DFT results

orthorhombic ThSF2 (Pmmn, orthorhombic) / HSE06 hybrid DFT / formation energy from the elements -3.53 eV per atom
MgCd4Te5 (I-4m2), -2% biaxial strain in the (001) plane / HSE06 hybrid DFT / lowest ω_opt(Γ) (< 0 if imaginary) 29.64 1/cm
tetragonal Ru2LaSb2 (I4/mmm, tetragonal) / r2SCAN meta-GGA / average DOS within approximately ±0.2 eV of the Fermi level 0.440 states/eV per atom / directionally averaged bare plasma frequency 3.596 eV / in-plane Drude plasma frequency 2.744 eV / intraband plasma frequency ωp (E ∥ c) 4.871 eV / product of resistivity and electron mean free path, averaged over directions 20.77 10⁻¹⁶ Ω m² / bulk resistivity × MFP, basal plane 32.52 10⁻¹⁶ Ω m²
monoclinic Zn2Ru3Si (P2/m, monoclinic) / optB88-vdW / average DOS within approximately ±0.4 eV of the Fermi level 0.939 states/eV per atom
monoclinic AlGaCaSe2S2 (P2_1, monoclinic) / DFT (PBEsol) (remark: doubtful) / mean high-frequency relative permittivity 5.718 / directionally averaged long-wavelength refractive index 2.391
monoclinic CuF3 (C2/m, monoclinic), (001) biaxial strain, ε = -0.8% / rVV10 / lowest ω_opt(Γ) (< 0 if imaginary) 149.1 1/cm
tetragonal TiZrBa2N4 (P4mm, tetragonal), (001) biaxial strain, ε = +2.4% / DFT-LDA / E_strained − E_unstrained 13.13 meV atom⁻¹ / ⟨σ∥⟩ (tension positive) 5.361 GPa
MgAg2GeS4 (P-42m) / HSE06 hybrid DFT / calculated smallest direct gap 1.837 eV
Hg3PtSn8 (Pm-3m) / r2SCAN meta-GGA / volume per atom 27.5 Å3/atom
monoclinic Zn6Ti3SiGe2 (C2/m, monoclinic) / r2SCAN meta-GGA / D_calc 6.791 g/cm³ / avg. NN distance rNN 2.671 Å / lattice constant a 9.656 Å / b-axis lattice constant 5.367 Å / lattice parameter c 6.702 Å / β angle of the conventional unit cell 92.81 degrees
cubic ZrSrF6 (Fm-3m, cubic) / HSE06 hybrid DFT / B0 50 GPa
trigonal TeAsBr (P3m1, trigonal) / PET-MAD-S 1.6+D3(BJ) (machine-learned potential) / formation energy from the elements -0.35 eV per atom
tetragonal CuBaF4 (P4/mbm, tetragonal) / WC / net spin moment 0.17 Bohr magnetons per atom
trigonal ordered PbGe0.5Si4.5 (P3m1, trigonal) / rev-vdW-DF2 / volume per atom 23.5 Å3/atom
Cd3HgSeTe3 (R3m) / DFT-LDA / B0 47 GPa
orthorhombic Ba2GeO4 (Ama2, orthorhombic) / DFT (PBEsol) / calculated Eg 3.60 eV
rhombohedral ordered ScSe0.5S0.5 (R-3m, rhombohedral) / r2SCAN meta-GGA / D_calc 4.387 g/cm³ / avg. NN distance rNN 2.619 Å / lattice constant a 3.763 Å / lattice parameter c 18.61 Å / shortest distance between scandium and a neighbouring atom 2.563 Å
CuHg2AlSe4 (I-42m) / HSE06 hybrid DFT / volume per atom 25.5 Å3/atom
Mg5S4Te (R3m) / DFT (PBEsol) (remark: doubtful) / mean high-frequency relative permittivity 4.573 / directionally averaged long-wavelength refractive index 2.139
tetragonal B2NP (I-42d, tetragonal), at 1.5 gigapascals / r2SCAN meta-GGA / volume per atom 8.5 Å3/atom
Ca5Ag (P4/mmm) / BEEF-vdW / volume per atom 37.5 Å3/atom
trigonal AlYMgGe2 (P3m1, trigonal) / DFT (PBEsol) / volume per atom 21.3 Å3/atom
rhombohedral Ge3Pb3C2 (R3m, rhombohedral) / MACE-MPA-0 (machine-learned potential) (remark: without LO-TO splitting) / highest-frequency Γ mode without LO–TO splitting 542 1/cm
monoclinic GaNa4ICl4 (C2/m, monoclinic) / PET-MAD-S 1.6 (machine-learned potential) / modulus of rigidity (Hill average) 12.36 GPa / polycrystalline Young's modulus (Hill) 31.23 GPa / highest phonon frequency at q = 0 for the cell used in the calculation 192.8 1/cm / mixing energy relative to Na4GaI5 and Na4GaCl5 in the C2/m structure 24.83 meV atom⁻¹ / Hill-averaged Poisson ratio 0.264 / longitudinal sound speed in the polycrystalline material 3.704 km s⁻¹